Calculated properties

| Crystal | Symmetry | Case | Functional | Remark | Result |
|---|---|---|---|---|---|
| TaPd2 | Immm, orthorhombic | (001) top surface, current in that plane and perpendicular to [100], single crystal with fully diffuse surfaces | r2SCAN + a Boltzmann size-effect model | not checked against measurements; its bulk resistivity comes from a calculation that missed its lab check | thin-film resistivity at 295 K (5 nm thick) 19.5 μΩ cm; thin-film resistivity at 295 K (10 nm thick) 16.1 μΩ cm; thin-film resistivity at 295 K (20 nm thick) 14.2 μΩ cm |
| the gas-phase dissociative ionization e⁻ + FeI2(CO)2 → FeI2(CO) + CO⁺ + 2 e⁻ | - | - | PBE0-D3(BJ)//ωB97X-D3(BJ) | not checked against measurements; a ground state's spin is unsure | thermochemical threshold energy at 0 K 14.67 eV |
| 4H-SiC | - | Si-site Mg, in its lowest form at each charge | hybrid DFT (HSE06) | not checked against measurements | change in formation energy at a hydrostatic volume change of -1.5% (charge 0) 164 meV; change in formation energy at a hydrostatic volume change of +1.5% (charge 0) -164 meV; change in formation energy at -2% biaxial strain in the (001) plane (charge 0) 263 meV; change in formation energy at +2% biaxial strain in the (001) plane (charge 0) -328 meV; change in formation energy at -1% strain under uniaxial stress along [100] in the most favourable orientation (charge 0) 52 meV; change in formation energy at +1% strain under uniaxial stress along [100] in the most favourable orientation (charge 0) -66 meV |
| unpassivated InP(110) surface | - | reaction Hf(NMe2)4 → Hf(NMe2)3* + NMe2* (dissociative adsorption), 1.47 nm² cell | rev-vdW-DF2//r2SCAN+rVV10 | r2SCAN+rVV10 missed its lab check on barriers; a lower path may exist; the saddle may be that of another motion | activation barrier (from the adsorbed state) 0.95 eV; transition-state energy (relative to the separated reactants) -0.70 eV; reverse barrier 0.03 eV; overall barrier (largest rise from any state to a later one) 0.95 eV |
| clean (001) surface of silicon with 2×1 periodicity | - | reaction SiH3Cl(g) → SiH2Cl* + H* (dissociative adsorption; SiH2Cl goes to the Ge atom and H to the Si atom) at neighbouring atoms of two dimers in one row (bare Si and bare Ge), 2.36 nm² cell | r2SCAN+rVV10 | this method missed its lab check on barriers; a state with two lone dangling bonds may have a lower, spin-polarized form | activation barrier (from the adsorbed state) 0.45 eV; transition-state energy (relative to the separated reactants) -0.03 eV; reverse barrier 1.82 eV; overall barrier (largest rise from any state to a later one) 0.45 eV |
| Ir_5/α-Al2O3(0001) (clean surface) | - | lowest flat-lying form | r2SCAN+rVV10 | the program warned about an electronic state; the flat form isn't level | shortest Ir-Ir distance within the cluster 2.37 Å; shortest distance to a surface O atom 2.12 Å; net Bader charge on the cluster -0.61 e; net Hirshfeld spin moment on the cluster 2.6 μB; adhesion energy against the free cluster frozen in this shape (positive if bound) 6.91 eV |
| an O vacancy with added F near the interface of SiO2 on Si0.75Ge0.25(001) strained to Si | - | 1.8 Å into the amorphous SiO2 from interface 1 | DFT (r2SCAN) | one site in one model; its depth differs with its charge; not checked against measurements | binding energy (positive if bound) relative to interstitial F 5.3 Å into the amorphous SiO2 (Fermi level at the VBM of Si0.75Ge0.25) 1.57 eV |
| a-InGaZnO4 cooled at a rate of 3 × 10¹² K/s | - | Ga atom (with a share of the trapped electrons; neighbours O at 1.86, 1.91 and 1.93 Å; nearest metal In at 2.80 Å; 1.83 Å from the defect) at an O vacancy holding one H (charge -1; as H on metal; the missing O was bonded to 1 In, 1 Ga and 1 Zn; nearest metals In at 1.7 Å, Ga at 1.8 Å, Zn at 2.1 Å, Zn at 2.8 Å and Ga at 3.1 Å) | DFT (r2SCAN) | such values missed their lab check; a learned potential made the glass; metals trap two of the electrons, and in HSE06 such forms are almost never as stable as charge +1 | quadrupole coupling C_Q of ⁷¹Ga 8.8 MHz; field-gradient asymmetry η 0.77 |
| reaction Hacac* → acac* + H* on Al/Ir-terminated IrAl(110) | - | Hacac: acetylacetone (enol), acac: acetylacetonate | rev-vdW-DF2 | not checked against measurements | reaction energy (each species adsorbed separately) -0.53 eV |
| step in which adsorbed IrCl(CO)3 and adsorbed Al react to give adsorbed Ir(CO)3 and adsorbed AlCl on Ir(111) | - | - | optB88-vdW//rev-vdW-DF2 | the same calculation in rev-vdW-DF2 missed its lab check | activation barrier from the separately adsorbed reactants 0.10 eV |
| gaseous ZnMe2(NHMe2)⁺ | - | doublet, cation of: (dimethylamine)dimethylzinc | ωB97X-D3(BJ) | - | highest Hirshfeld spin population on one methyl ligand 0.69; Hirshfeld spin population on the dimethylamine ligand 0.01 |
| the reactant complex of the gas-phase ligand exchange SiHCl3 + Al(C2H5)3 → SiCl3CH2CH3 + AlH(C2H5)2 | - | singlet | ωB97X-D3(BJ) | - | Si-H distance (bond that the reaction breaks) 1.46 Å; Si-H Mayer bond order (bond that the reaction breaks) 0.93; Al-C distance (bond that the reaction breaks) 1.97 Å; Al-C Mayer bond order (bond that the reaction breaks) 1.05; Si-C distance (bond that the reaction forms) 3.66 Å; Si-C Mayer bond order (bond that the reaction forms) 0.00 |
| RhAl | Pm-3m | free-standing 2.32 nm thick (110) film, 11 atomic layers, 300 K, current along [001], by projection on atomic spheres | DFT (r2SCAN) | - | share of the ballistic conductance (layer 1 from the top, Al/Rh) 15.1 %; share of the ballistic conductance (layer 2 from the top, Al/Rh) 9.5 %; share of the ballistic conductance (layer 3 from the top, Al/Rh) 7.4 %; share of the ballistic conductance (layer 4 from the top, Al/Rh) 7.0 %; share of the ballistic conductance (layer 5 from the top, Al/Rh) 7.3 %; share of the ballistic conductance (layer 6 from the top, Al/Rh) 7.2 % |
| monoclinic HfO2 | - | Hf-site Ti paired with O-site C, in its lowest form at each charge | DD-r2SCAN | not checked against measurements | lowest principal value of the elastic dipole (positive if it expands the crystal) (charge +4, Fermi level at the valence band top) -3.2 eV; middle principal value of the elastic dipole (positive if it expands the crystal) (charge +4, Fermi level at the valence band top) 4.3 eV; highest principal value of the elastic dipole (positive if it expands the crystal) (charge +4, Fermi level at the valence band top) 10.6 eV |
| beta-Si3N4 | - | H interstitial defect paired with Si-site P, charge 0, Cs symmetry, local vibrational mode: the 2nd highest of 3 | RPBE at r2SCAN's lattice | may lie within the host's longitudinal optical band | harmonic wavenumber 1141 cm-1 |
| H-adsorbed RuAl(110) (θ = 4.0 H/nm², initially adsorbate-free surface) | - | 1.00 nm² cell | r2SCAN+rVV10 | r2SCAN+rVV10's magnetism here may be an artefact | mean Bader charge (added H bonded to 2 Ru) -0.41 e; mean H-Ru bond length (added H bonded to 2 Ru) 1.807 Å |